Simulation summary

DFT (PBEsol) predicts that neutral antisite lanthanum on the aluminum sublattice (LaAl) (5-fold site) in La₂Ag₄ZnAl₃ (space group C222) (calculated in a cell of 30 atoms) has a D(E) averaged from about 0.4 eV below to about 0.4 eV above E_F of 0.626 states/eV per atom. DFT (LDA) predicts that carbon-site sulfur (SC) in nickel carbide (Ni₃C) (space group R3̄c) (site fraction 1/8) has a D(E) averaged from about 0.4 eV below to about 0.4 eV above E_F of 0.625 states/eV per atom. DFT (PBEsol) gives nickel-site cobalt (CoNi) in MnNiZn₆ (space group P4/mmm) (site fraction 1/4) a D(E) averaged from about 0.4 eV below to about 0.4 eV above E_F of 0.430 states/eV per atom, a near-E_F spin polarization of -11.38 % and a max. atomic spin moment m_s of 2.894 μ_B. BEEF-vdW predicts that a neutral barium vacancy defect (VBa) in Ba₂SnBi₂ (space group P4/mbm) (calculated in a cell of 30 atoms) has a D(E) averaged from about 0.4 eV below to about 0.4 eV above E_F of 0.474 states/eV per atom. DFT (r2SCAN) predicts that Co₆HfZr₂Si₆ (space group Fmmm) has a D(E) averaged from about 0.4 eV below to about 0.4 eV above E_F of 0.489 states/eV per atom. r2SCAN+SOC predicts that tantalum-site zirconium (ZrTa) in TaNbNi₂Al₄ (space group Cm) (site fraction 1/4) has a D(E) averaged from about 0.4 eV below to about 0.4 eV above E_F of 0.610 states/eV per atom. r2SCAN+SOC gives Sc3Au2CuZn3 (space group P31m) a D(E) averaged from about 0.4 eV below to about 0.4 eV above E_F of 0.614 states/eV per atom. hybrid DFT (HSE06) gives a neutral copper vacancy defect (VCu) in HfCu₂Al (space group P6₃/mmc) (calculated in a cell of 32 atoms) a D(E) averaged from about 0.4 eV below to about 0.4 eV above E_F of 0.308 states/eV per atom.